Computed values

Formula; Space group; Case; Method; Remark; Magnesium-25 hyperfine interaction along the principal axis of weakest coupling [MHz]; ²⁵Mg principal hyperfine coupling constant of intermediate magnitude [MHz]; ²⁵Mg principal hyperfine coupling constant of largest magnitude [MHz]
AlN; -; magnesium replacing aluminum complexed with calcium replacing aluminum, charge 0, spin 1, about Cs symmetry, nucleus: Mg with 4 N at 2.00 to 2.06 Å, part of the defect, 3.3 Å from the atom with the most spin; DFT-HSE06; "the ground state is unsure; the isotropic part lacks core polarization"; 1.84; 2.37; 2.47
polar orthorhombic HfO2; Pca21; silicon replacing hafnium complexed with magnesium replacing hafnium, charge -3, spin 1/2, about C1 symmetry, nucleus: Mg with 6 O at 2.11 to 2.27 Å, part of the defect, 3.19 Å from the atom with the most spin; DFT-HSE06; "the electron may be partly the host's own; the isotropic part lacks core polarization"; -1.28; -1.34; -1.79
MgO; -; platinum replacing magnesium, charge +1, spin 1/2, about D4h symmetry, nucleus: Mg with 6 O at 2.07 to 2.15 Å, 3.01 Å from the atom with the most spin, mean of 8 alike; DFT-HSE06; the isotropic part lacks core polarization; 0.42; 0.72; 0.81